Simulation summary

With r2SCAN, we obtain for Ba2P2O7 (space group C2/m) a computed E_gap of 5.3 eV.
With LDA, we obtain for CBrN (space group P4/nmm) a computed E_gap of 4.9 eV.
Calculations on monoclinic C2N4O4Te3 (space group C2/c) (+1% uniaxial strain along [100]) with HSE06+D3 yield a computed E_gap of 1.3 eV.
Calculations on tetragonal ordered Si0.5Ge0.5O2 (space group I-4) with CAM-B3LYP yield a computed E_gap of 9.9 eV.